When the oxidative addition reaction Rh(acac)(g) + HBr(g) → RhH(acac)Br(g) (acac: acetylacetonate) is calculated with PBE0-D3(BJ)//ωB97X-D3(BJ) (remark: the same calculation in ωB97M-V missed its lab check on transition metals' reaction enthalpies; a ground state's spin is unsure), the heat of reaction ΔH at 298 K is -179.9 kJ/mol.

When the gas-phase reaction WF6 + Si(OOH)(OSiH3)3 → W(OOSi(OSiH3)3)F5 + HF (second reactant: a molecular model of a hydroperoxide; surface modeled: silica) is calculated with ωB97M-V//ωB97X-D3(BJ) (remark: not checked against measurements; the new group bends back onto the metal, which a surface may not allow), the heat of reaction ΔH at 298 K is 7.5 kJ/mol, the ΔrG(100 °C, 1 bar) is 22.6 kJ/mol, the ΔrG(200 °C, 1 bar) is 27.1 kJ/mol, the ΔrG(300 °C, 1 bar) is 31.6 kJ/mol and the ΔrG(400 °C, 1 bar) is 36.1 kJ/mol.

We ran CCSD(T)//ωB97X-D3(BJ) on the gas-phase conversion of Al(CH3)2F to Al(CH3)F2 via protonolysis by HF with release of CH4 and found that its heat of reaction ΔH at 298 K is -188.0 kJ/mol.

When the gas-phase abstraction Ni(dmap)2 + CH3 → Ni(CH3N(CH3)CHCH(CH3)O)(dmap) + CH4 (dmap: 1-dimethylamino-2-propoxide) is calculated with PW6B95-D3(BJ)//ωB97X-D3(BJ) (ωB97X-V for some structures) (remark: the same calculation in ωB97M-V missed its lab check on transition metals' reaction enthalpies; spin-contaminated), the heat of reaction ΔH at 298 K is -67.0 kJ/mol.

We ran CCSD(T)//ωB97X-D3(BJ) on the insertion ScBr3(g) + SiF2(g) → Sc(SiBrF2)Br2(g) (remark: the same calculation in ωB97M-V missed its lab check on transition metals' reaction enthalpies; a species has a lower isomer; the bond is only partly broken in the product) and found that its heat of reaction ΔH at 298 K is -77.7 kJ/mol.

We ran PBE0-D3(BJ)//ωB97X-D3(BJ) on the gas-phase protolysis SiCl3OCH3 + CH3OH → SiCl2(OCH3)2 + HCl and found that its heat of reaction ΔH at 298 K is -21.7 kJ/mol.

We ran r2SCAN-D4//ωB97X-D3(BJ) on the insertion Ti(CH3)Cl3(g) + SiCl2(g) → Ti(SiCl2CH3)Cl3(g) (remark: the same calculation in ωB97M-V missed its lab check on transition metals' reaction enthalpies) and found that its heat of reaction ΔH at 298 K is -159.7 kJ/mol.

When the gas-phase conversion of Si(OCH3)4 to SiI(OCH3)3 via protonolysis by HI with release of CH3OH is calculated with CCSD(T)//ωB97X-D3(BJ), the heat of reaction ΔH at 298 K is 31.4 kJ/mol.

We ran r2SCAN-D4//ωB97X-D3(BJ) on the gas-phase conversion of Sc(OH)Cl2 to Sc(OH)2Cl via protonolysis by H2O with release of HCl (remark: the same calculation in ωB97M-V missed its lab check on transition metals' reaction enthalpies) and found that its heat of reaction ΔH at 298 K is 37.7 kJ/mol.

When the silylation reaction SiHCl3 + Rh(acac)(cod) → Hacac + Rh(SiCl3)(cod) in the gas phase (Hacac: acetylacetone (enol), acac: acetylacetonate, cod: 1,5-cyclooctadiene) is calculated with r2SCAN-D4//ωB97X-D3(BJ) (remark: not checked against measurements; an atom bridges the metal and another atom in the product), the heat of reaction ΔH at 298 K is 85.9 kJ/mol.

When the gas-phase oxidative addition of CH3CH2I to IrCl(CO)2 to form Ir(C2H5)ClI(CO)2 is calculated with PW6B95-D3(BJ)//ωB97X-D3(BJ) (remark: the same calculation in ωB97M-V missed its lab check on transition metals' reaction enthalpies), the heat of reaction ΔH at 298 K is -114.3 kJ/mol.

We ran PW6B95-D3(BJ)//ωB97X-D3(BJ) on the gas-phase conversion of B(CH3)3 to B(CH3)2(SCH3) via protonolysis by CH3SH with release of CH4 and found that its heat of reaction ΔH at 298 K is -94.1 kJ/mol.